DFT results

compound; space group; system; theory; remark; result
PdAl; P2₁3; Cl interstitial; PBEsol; "not checked against measurements; a host atom left its site as it relaxed; may not be converged with the cell's size"; "ΔE_f relative to the most stable Cl site (Pd-rich limit set by E_f = 0 for a native defect) 3.25 eV; ΔE_f relative to the most stable Cl site (Al-rich limit set by E_f = 0 for a native defect) 3.03 eV; ΔE_f relative to the most stable Cl site (midpoint chemical potentials) 2.45 eV"
Cu₃Al; Pmmn; Cl substituting for Al, cell chosen so that a < b; PBEsol; not checked against measurements; "ΔE_f relative to the most stable Cl site (Cu-rich limit set by E_f = 0 for a native defect) 0.00 eV; ΔE_f relative to the most stable Cl site (Al-rich limit set by E_f = 0 for a native defect) 0.43 eV; ΔE_f relative to the most stable Cl site (midpoint chemical potentials) 0.03 eV"
Al₃Lu; Pm3̄m; Cl substituting for Al; PBEsol; not checked against measurements; "ΔE_f relative to the most stable Cl site (Al-rich limit set by E_f = 0 for a native defect) 0.74 eV; ΔE_f relative to the most stable Cl site (Lu-rich limit set by E_f = 0 for a native defect) 0.00 eV; ΔE_f relative to the most stable Cl site (midpoint chemical potentials) 0.00 eV"
platinum silicide (PtSi); Pnma; Cl interstitial; r2SCAN; "not checked against measurements; the crystal distorts easily, so it may depend on the cell; a host atom left its site as it relaxed"; "ΔE_f relative to the most stable Cl site (Pt-rich limit set by E_f = 0 for a native defect) 3.08 eV; ΔE_f relative to the most stable Cl site (Si-rich limit set by E_f = 0 for a native defect) 2.63 eV; ΔE_f relative to the most stable Cl site (midpoint chemical potentials) 2.80 eV"
purple plague (AuAl₂); Fm3̄m; Cl substituting for Al; r2SCAN; not checked against measurements; "ΔE_f relative to the most stable Cl site (Au-rich limit set by E_f = 0 for a native defect) 0.00 eV; ΔE_f relative to the most stable Cl site (Al-rich limit set by E_f = 0 for a native defect) 1.39 eV; ΔE_f relative to the most stable Cl site (midpoint chemical potentials) 0.00 eV"
nickel monosilicide (NiSi); Pnma; Cl interstitial; RPBE; "not checked against measurements; a host atom left its site as it relaxed"; "ΔE_f relative to the most stable Cl site (Ni-rich limit set by E_f = 0 for a native defect) 3.34 eV; ΔE_f relative to the most stable Cl site (Si-rich limit set by E_f = 0 for a native defect) 1.89 eV; ΔE_f relative to the most stable Cl site (midpoint chemical potentials) 2.41 eV"
Zr₄Al₃; P6/mmm; Cl substituting for Zr in an off-center position, Zr 2e site; PBEsol; not checked against measurements; "ΔE_f relative to the most stable Cl site (Zr-rich limit set by E_f = 0 for a native defect) 1.76 eV; ΔE_f relative to the most stable Cl site (Al-rich limit set by E_f = 0 for a native defect) 0.00 eV; ΔE_f relative to the most stable Cl site (midpoint chemical potentials) 0.37 eV"
lutetium monosilicide (LuSi); Cmcm; Cl substituting for Lu in an off-center position; r2SCAN; not checked against measurements; "ΔE_f relative to the most stable Cl site (Lu-rich limit set by E_f = 0 for a native defect) 6.07 eV; ΔE_f relative to the most stable Cl site (Si-rich limit set by E_f = 0 for a native defect) 0.00 eV; ΔE_f relative to the most stable Cl site (midpoint chemical potentials) 2.52 eV"
pentamolybdenum trisilicide (Mo₅Si₃); I4/mcm; Cl substituting for Si, Wyckoff position 4a of Si; r2SCAN; not checked against measurements; "ΔE_f relative to the most stable Cl site (Mo-rich limit set by E_f = 0 for a native defect) 0.87 eV; ΔE_f relative to the most stable Cl site (Si-rich limit set by E_f = 0 for a native defect) 2.49 eV; ΔE_f relative to the most stable Cl site (midpoint chemical potentials) 1.08 eV"
Al₂Ti; Cmmm; Cl substituting for Al in an off-center position, Al on Wyckoff site 2d, axes chosen so that a < b; r2SCAN; not checked against measurements; "ΔE_f relative to the most stable Cl site (Al-rich limit set by E_f = 0 for a native defect) 1.76 eV; ΔE_f relative to the most stable Cl site (Ti-rich limit set by E_f = 0 for a native defect) 0.01 eV; ΔE_f relative to the most stable Cl site (midpoint chemical potentials) 0.60 eV"
Al₈Mo₃; C2/m; Cl substituting for Al, Al(4i), nearest neighbor Al at 2.68 Å, β = 101°; r2SCAN; not checked against measurements; "ΔE_f relative to the most stable Cl site (Al-rich limit set by E_f = 0 for a native defect) 2.52 eV; ΔE_f relative to the most stable Cl site (Mo-rich limit set by E_f = 0 for a native defect) 0.00 eV; ΔE_f relative to the most stable Cl site (midpoint chemical potentials) 0.61 eV"
PdSi; Pnma; Cl on Si's site; RPBE; not checked against measurements; "ΔE_f relative to the most stable Cl site (Pd-rich limit set by E_f = 0 for a native defect) 0.00 eV; ΔE_f relative to the most stable Cl site (Si-rich limit set by E_f = 0 for a native defect) 0.30 eV; ΔE_f relative to the most stable Cl site (midpoint chemical potentials) 0.00 eV"
copper dialuminide (CuAl₂); I4/mcm; Cl interstitial; PBEsol; not checked against measurements; "ΔE_f relative to the most stable Cl site (Cu-rich limit set by E_f = 0 for a native defect) 0.36 eV; ΔE_f relative to the most stable Cl site (Al-rich limit set by E_f = 0 for a native defect) 0.00 eV; ΔE_f relative to the most stable Cl site (midpoint chemical potentials) 0.14 eV"
vanadium trialuminide (Al₃V); I4/mmm; Cl interstitial, D0_22 structure; RPBE; "not checked against measurements; a host atom left its site as it relaxed"; "ΔE_f relative to the most stable Cl site (Al-rich limit set by E_f = 0 for a native defect) 3.85 eV; ΔE_f relative to the most stable Cl site (V-rich limit set by E_f = 0 for a native defect) 2.39 eV; ΔE_f relative to the most stable Cl site (midpoint chemical potentials) 2.81 eV"
Al₂Lu; Fd3̄m; Cl substituting for Lu; RPBE; not checked against measurements; "ΔE_f relative to the most stable Cl site (Al-rich limit set by E_f = 0 for a native defect) 0.00 eV; ΔE_f relative to the most stable Cl site (Lu-rich limit set by E_f = 0 for a native defect) 1.32 eV; ΔE_f relative to the most stable Cl site (midpoint chemical potentials) 0.00 eV"
Ta; Im-3m; off-center Cl on Ta's site; PBEsol; not checked against measurements; formation energy above that of the most favorable Cl site 0.02 eV
Al₃Ni; Pnma; Cl substituting for Ni in an off-center position; r2SCAN; not checked against measurements; "ΔE_f relative to the most stable Cl site (Al-rich limit set by E_f = 0 for a native defect) 0.00 eV; ΔE_f relative to the most stable Cl site (Ni-rich limit set by E_f = 0 for a native defect) 1.93 eV; ΔE_f relative to the most stable Cl site (midpoint chemical potentials) 0.63 eV"
pentatungsten trisilicide (W₅Si₃); I4/mcm; Cl substituting for W in an off-center position, tungsten site at Wyckoff position 4b; r2SCAN; not checked against measurements; "ΔE_f relative to the most stable Cl site (W-rich limit set by E_f = 0 for a native defect) 0.37 eV; ΔE_f relative to the most stable Cl site (Si-rich limit set by E_f = 0 for a native defect) 0.24 eV; ΔE_f relative to the most stable Cl site (midpoint chemical potentials) 0.24 eV"
zirconium monosilicide (ZrSi); Cmcm; Cl interstitial; RPBE; not checked against measurements; "ΔE_f relative to the most stable Cl site (Zr-rich limit set by E_f = 0 for a native defect) 4.50 eV; ΔE_f relative to the most stable Cl site (Si-rich limit set by E_f = 0 for a native defect) 2.15 eV; ΔE_f relative to the most stable Cl site (midpoint chemical potentials) 2.75 eV"
calcium disilicide (CaSi₂); R3̄m; Cl substituting for Si in an off-center position, Si 6c site with nearest-neighbor Si at 2.43 Å; PBEsol; "not checked against measurements; it's magnetic in only some functionals"; "ΔE_f relative to the most stable Cl site (Ca-rich limit set by E_f = 0 for a native defect) 0.38 eV; ΔE_f relative to the most stable Cl site (Si-rich limit set by E_f = 0 for a native defect) 1.91 eV; ΔE_f relative to the most stable Cl site (midpoint chemical potentials) 0.38 eV"
yttrium monosilicide (YSi); Cmcm; Cl interstitial; r2SCAN; not checked against measurements; "ΔE_f relative to the most stable Cl site (Y-rich limit set by E_f = 0 for a native defect) 2.90 eV; ΔE_f relative to the most stable Cl site (Si-rich limit set by E_f = 0 for a native defect) 0.58 eV; ΔE_f relative to the most stable Cl site (midpoint chemical potentials) 1.15 eV"
rhodium silicide (RhSi); P2₁3; Cl substituting for Si; PBEsol; not checked against measurements; "ΔE_f relative to the most stable Cl site (Rh-rich limit set by E_f = 0 for a native defect) 0.00 eV; ΔE_f relative to the most stable Cl site (Si-rich limit set by E_f = 0 for a native defect) 1.09 eV; ΔE_f relative to the most stable Cl site (midpoint chemical potentials) 0.00 eV"
Ru₂Al₃; I4/mmm; Cl substituting for Ru in an off-center position; RPBE; not checked against measurements; "ΔE_f relative to the most stable Cl site (Ru-rich limit set by E_f = 0 for a native defect) 2.95 eV; ΔE_f relative to the most stable Cl site (Al-rich limit set by E_f = 0 for a native defect) 0.00 eV; ΔE_f relative to the most stable Cl site (midpoint chemical potentials) 1.22 eV"
Zr₃Al; Pm3̄m; Cl substituting for Zr in an off-center position; PBEsol; not checked against measurements; "ΔE_f relative to the most stable Cl site (Zr-rich limit set by E_f = 0 for a native defect) 0.70 eV; ΔE_f relative to the most stable Cl site (Al-rich limit set by E_f = 0 for a native defect) 0.00 eV; ΔE_f relative to the most stable Cl site (midpoint chemical potentials) 0.00 eV"